Measurements on V16N1.5 (alloy, tetragonal, P42/mnm) find a density of 6 g/cm³ (X-ray density, X-ray diffraction). According to DFT-r2SCAN, V₃₂N₃ in P2/m, no. 10 has a shear modulus of 57.0 GPa, an elastic modulus of 157 GPa, a lateral contraction ratio ν of 0.37, a density ρ of 6.30 g/cm^3, a hydrostatic bulk modulus of 208 GPa and a universal anisotropy index A^U of 0.53.
At the r²SCAN+U level, BiCrGeO6 in P42nm shows a shear modulus of 103 GPa, an elastic modulus of 265 GPa, a lateral contraction ratio ν of 0.28, a density ρ of 7.25 g/cm^3, a hydrostatic bulk modulus of 201 GPa and a universal anisotropy index A^U of 1.6.
At the DFT-r2SCAN level, MnCoRhSb in F4̄3m, no. 216 shows a shear modulus of 70.7 GPa, an elastic modulus of 187 GPa, a lateral contraction ratio ν of 0.32, a density ρ of 9.58 g/cm^3, a hydrostatic bulk modulus of 173 GPa and a universal anisotropy index A^U of 0.60.
According to DFT-r2SCAN, Y₁₂Co₅In in Immm, no. 71 has a shear modulus of 30.7 GPa, an elastic modulus of 77.6 GPa, a lateral contraction ratio ν of 0.27, a density ρ of 5.47 g/cm^3, a hydrostatic bulk modulus of 55.0 GPa and a universal anisotropy index A^U of 0.08.
According to DFT-r2SCAN, Rh3InAl2 in P4/mmm has a shear modulus of 94.6 GPa, an elastic modulus of 244 GPa, a lateral contraction ratio ν of 0.29, a density ρ of 9.23 g/cm^3, a hydrostatic bulk modulus of 195 GPa and a universal anisotropy index A^U of 0.20.
At the r²SCAN+U level, Cd(VO)₂(PO₄)₂ in Fdd2, no. 43 shows a shear modulus of 72.5 GPa, an elastic modulus of 184 GPa, a lateral contraction ratio ν of 0.27, a density ρ of 4.41 g/cm^3, a hydrostatic bulk modulus of 129 GPa and a universal anisotropy index A^U of 0.20.
At the DFT-r2SCAN level, Cr₃GeN in P4̄2₁m, no. 113 shows a shear modulus of 65.2 GPa, an elastic modulus of 167 GPa, a lateral contraction ratio ν of 0.28, a density ρ of 6.41 g/cm^3, a hydrostatic bulk modulus of 125 GPa and a universal anisotropy index A^U of 0.35.
At the r²SCAN+U level, Ba₃Mn₂ZrO₉ in P6₃/mmc, no. 194 shows a shear modulus of 85.7 GPa, an elastic modulus of 215 GPa, a lateral contraction ratio ν of 0.25, a density ρ of 6.27 g/cm^3, a hydrostatic bulk modulus of 144 GPa and a universal anisotropy index A^U of 0.07.
According to DFT-r2SCAN, Ta6IrSb in Pm-3 has a shear modulus of 98.6 GPa, an elastic modulus of 258 GPa, a lateral contraction ratio ν of 0.31, a density ρ of 16.4 g/cm^3, a hydrostatic bulk modulus of 223 GPa and a universal anisotropy index A^U of 0.48.
According to r²SCAN+rVV10, BaCuScTe₂S in Cmcm, no. 63 has a shear modulus of 32.7 GPa, an elastic modulus of 81.7 GPa, a lateral contraction ratio ν of 0.25, a density ρ of 5.68 g/cm^3, a hydrostatic bulk modulus of 53.4 GPa and a universal anisotropy index A^U of 0.19.
According to DFT-r2SCAN, YIrIn in P-62m has a shear modulus of 38.7 GPa, an elastic modulus of 105 GPa, a lateral contraction ratio ν of 0.35, a density ρ of 10.3 g/cm^3, a hydrostatic bulk modulus of 119 GPa and a universal anisotropy index A^U of 0.26.
At the r²SCAN+rVV10 level, Ba₅SrBi₄ in C2/m, no. 12 shows a shear modulus of 11.2 GPa, an elastic modulus of 29.3 GPa, a lateral contraction ratio ν of 0.31, a density ρ of 5.90 g/cm^3, a hydrostatic bulk modulus of 24.7 GPa and a universal anisotropy index A^U of 0.84.